a shorted capacitor of polar (Pca21) Hf0.5Zr0.5O2 (001) between Mo(110) electrodes, 8 cation planes thick, ordered alloy, bcc Mo strained to fit the film, abrupt single-domain model, polarization counted from cubic fluorite, with 1/2 N added for each outermost cation at its top interface, polarized away from the top interface, planes counted from the interface that the polarization points away from by r²SCAN+rVV10 (remark: not checked against measurements) => density of states at the Fermi level in cation plane 7 0.0089 per eV per cation, density of states at the Fermi level in cation plane 8 0.17 per eV per cation
an isolated pair of neutral K and Cr atoms, lowest electronic state found, relative to the separate atoms by scalar-relativistic PBE0 (remark: not checked against measurements) => interaction energy (1.8 Å apart) 3.860 eV, interaction energy (2 Å apart) 1.977 eV, interaction energy (2.2 Å apart) 0.932 eV, interaction energy (2.4 Å apart) 0.289 eV, interaction energy (2.6 Å apart) -0.117 eV, interaction energy (2.8 Å apart) -0.364 eV
amorphous oxide of Ga and Zn in the atomic ratio 2:1, H atom (neighbours Zn at 1.71 Å (which has 4 O), Ga at 1.91 Å (5 O); nearest O at 2.35 and 2.36 Å) with the most spin in its sphere at interstitial H (charge 0; as H on metal; nearest metals Zn at 1.7 Å, Ga at 1.9 Å, Ga at 2.6 Å, Zn at 2.8 Å and Ga at 3.4 Å) by LAK on r²SCAN geometries (remark: a learned potential made the glass; the structure isn't a minimum in HSE06; this form is never the stable one in HSE06) => net s spin on the atom (in its PAW sphere) 0.229 electrons
Ir(CO)⁻ + PH₃⁺ ion-pair channel of gas-phase Ir(CO)(PH₃) under electron impact by r²SCAN-D4//ωB97X-D3(BJ) (remark: not checked against measurements; includes a large, rough spin-orbit shift) => thermochemical threshold energy at 0 K 10.24 eV